- Cu1 Na7 O24 Sb4 Ta4 in No. 81: DFT-r2SCAN modulus of rigidity 101 GPa, Young's modulus E 251 GPa
- Si₀.₇Lu₀.₃O₁.₁₃N₀.₄₈/4H-SiC heterojunction: DFT-r2SCAN (remark: a learned potential made the glass) dielectric film density 4.48 g cm⁻³, ion-clamped dielectric constant of the insulator 3.01
- LaAlO₃(112̄0) (rhombohedral perovskite structure)–Ir(001) interface: r2SCAN+rVV10 interfacial distance 1.60 Å
- bilayer ZrTe5: r2SCAN+rVV10 (remark: this method failed a lab check: work of separation) ideal work of separation 0.256 J/m²